First-principles data

WC gives K<sub>2</sub>Cu<sub>3</sub>Br<sub>5</sub> in C2/m (remark: doubtful: it includes the strain energy of another functional's geometry) a formation energy per atom of -1.0 eV per atom. HSE06 hybrid DFT gives Au₂ZnGeS₄ in Pmn2₁ a formation energy per atom of -0.3 eV per atom. rSCAN gives MoPt4S6Se4 in P3m1 (remark: doubtful: it includes the strain energy of another functional's geometry) a formation energy per atom of -0.4 eV per atom. MACE-MPA-0 (machine-learned potential) predicts that Fe<sub>5</sub>Co<sub>2</sub>Ni<sub>5</sub> in C2/m has a formation energy per atom of 0.0 eV per atom.